Computed values

formula  system  method  remark  result
transition state for N diffusion into Ru(0001)  5.2 N/nm² (3/cell), weakest-bound adatom, surface ↔ subsurface (≤ 2.15 Å deep), most stable site of each, rest on the surface  rev-vdW-DF2  -  frozen-host vibration frequency of the nitrogen atom for the softer of its two modes transverse to the path 500 cm^-1; higher of the two N vibrational frequencies perpendicular to the path (host atoms fixed) 786 cm^-1
subsurface interstitial N under the ferromagnetic Co(0001) surface  2.1 N atoms/nm², most stable site 2.15 to 4.3 Å deep  rev-vdW-DF2  -  N local vibrational mode (LVM) frequency, lowest of three, host frozen 572 cm^-1; middle of the three vibrational frequencies of N (host atoms fixed) 574 cm^-1; N local vibrational mode (LVM) frequency, highest of three, host frozen 576 cm^-1
transition state for N diffusion into Rh(111)  the most weakly bound atom of an adsorbed layer of 5.3 N atoms/nm² (3 per cell), with the others left on the surface, between its most stable site up to 2.15 Å deep and that 2.15 to 4.3 Å deep  rev-vdW-DF2  -  frozen-host vibration frequency of the nitrogen atom for the softer of its two modes transverse to the path 731 cm^-1; higher of the two N vibrational frequencies perpendicular to the path (host atoms fixed) 766 cm^-1
additional N atom in a-Ta4N5  in one cell, at the most stable site, with nearby atoms Ta 2.11, Ta 2.15, Ta 2.17, Ta 2.19, Ta 2.32 Å away  DFT (r2SCAN)  a most stable site has a host atom moved to another place, and a lower one may have been missed; a learned potential made the glass  ν_min of the three N modes (host fixed) 370 cm^-1; N vibrational frequency (host atoms fixed, middle of three modes) 563 cm^-1; ν_max of the three N modes (host fixed) 636 cm^-1
atomic N on the Al-terminated RuAl(100) surface  the most weakly bound atom of an adsorbed layer of 9.8 N atoms/nm² (7 per cell), with the others left on the surface, most stable site  rev-vdW-DF2  -  N local vibrational mode (LVM) frequency, lowest of three, host frozen 360 cm^-1; middle of the three vibrational frequencies of N (host atoms fixed) 382 cm^-1; N local vibrational mode (LVM) frequency, highest of three, host frozen 927 cm^-1
additional N atom in a-Ta2N  in one cell, at the most stable site, with nearby atoms Ta 2.08, Ta 2.09, Ta 2.10, Ta 2.18, Ta 2.28 Å away  DFT (r2SCAN)  a learned potential made the glass  ν_min of the three N modes (host fixed) 486 cm^-1; N vibrational frequency (host atoms fixed, middle of three modes) 565 cm^-1; ν_max of the three N modes (host fixed) 646 cm^-1
N adsorbed on Ir(111)  6 N adatoms per cell (10.3 nm⁻²), the most weakly bound one in its preferred site while the rest remain adsorbed  rev-vdW-DF2  metastable, as a structure with two adatoms bonded lies lower  N local vibrational mode (LVM) frequency, lowest of three, host frozen 456 cm^-1; middle of the three vibrational frequencies of N (host atoms fixed) 504 cm^-1; N local vibrational mode (LVM) frequency, highest of three, host frozen 583 cm^-1
atomic N on the Al/Sc-terminated Al3Sc(111) surface  the most weakly bound atom of an adsorbed layer of 4.6 N atoms/nm² (4 per cell), with the others left on the surface, most stable site  rev-vdW-DF2  -  N local vibrational mode (LVM) frequency, lowest of three, host frozen 238 cm^-1; middle of the three vibrational frequencies of N (host atoms fixed) 526 cm^-1; N local vibrational mode (LVM) frequency, highest of three, host frozen 690 cm^-1